| Compound | Method | Remark | Change in enthalpy on reaction, ΔH, at 298 K [eV] |
|---|---|---|---|
| the reaction 5 Mo(C6H6)2(g) + 3/2 Si2H6(g) → Mo5Si3(s) + 10 C6H6(g) + 9/2 H2(g) | ωB97M(2) with measured sublimation enthalpies and rev-vdW-DF2's formation energy of the solid | the same calculation in ωB97M-V missed its lab check | -10.32 |